BN in F-43m, Be on B's site next to C on N's site, in its lowest form at each charge by r2SCAN (remark: not checked against measurements) → P_min (q = 0), lowest principal value of the elastic dipole tensor Pij (P > 0 for expansion) 5.9 eV, P2 (q = 0), elastic dipole tensor eigenvalue with P1 ≤ P2 ≤ P3 (positive for expansion) 14.9 eV, P1 in the 0 charge state (elastic dipole principal values ordered P1 ≥ P2 ≥ P3, positive for dilatation of the crystal) 14.9 eV